Computed values

- tetragonal Yb2MnSe4 (I41/amd, tetragonal): DFT (PBEsol) largest atomic spin magnetic moment 3.732 μ_B
- PbSn2TeSe2 (I4/mmm): DFT (PBEsol) theoretical density 6.979 g/cm^3, average nearest-neighbour interatomic distance 2.974 Å, average nearest-neighbor distance around Te (CN = 6) 3.104 Å
- monoclinic AuSn2(001) (C2/c, monoclinic), 6.4 Å thick: DFT (PBEsol) theoretical band gap 0.00 eV; vs observed: bulk AuSn2 (Pbca): band gap 0 eV (a metal, no gap)
- orthorhombic YbMgGe(100) (Pnma, orthorhombic), 3.6 Å thick: HISS theoretical band gap 0.72 eV
- BaRh2In9 (P6/mmm): r²SCAN+SOC electronic DOS in a window of about ±0.4 eV centered on the Fermi energy 0.256 states/eV per atom
- Ti2Cr (I4/mmm), (101) surface, 14.5 Å film: hybrid DFT (HSE06) work function Φ 3.51 eV
- monoclinic CaFeSbO5 (C2/c, monoclinic), point defect Mn_Fe, sublattice concentration 1/4: DFT (PBEsol) theoretical largest spacing between adjacent energy levels near the Fermi level 0.533 eV, theoretical highest occupied to lowest unoccupied eigenvalue gap 0.533 eV
- monoclinic MgCdSSe(010) (Pm, monoclinic), 10.4 Å thick: DFT-LDA EA 4.22 eV
- orthorhombic Sn5Ge8Si (Imm2, orthorhombic): DFT-LDA electronic DOS in a window of about ±0.4 eV centered on the Fermi energy 0.074 states/eV per atom
- PtRh5Al6 (Cmmm): DFT (PBEsol) electronic DOS in a window of about ±0.4 eV centered on the Fermi energy 0.315 states/eV per atom
- orthorhombic HBiSe2O6 (Cmc21, orthorhombic), sheet, 2-layer-thick film: PBEsol+D3(BJ) theoretical smallest direct gap 2.970 eV
- rhombohedral BeCd2ZnS4(11-20) (R3m, rhombohedral), 7.7 Å thick: hybrid DFT (HSE06) EA 3.55 eV